Within r2SCAN+rVV10, EtSH adsorbed on fluorinated bixbyite Y2O3(111), with 3.1 bridging F per nm² (coverage 0.52 per nm², intact) (remark: at best metastable, as a reacted form is lower in r2SCAN+rVV10) is found to have a shortest bond from adsorbate S to surface Y of 3.05 Å.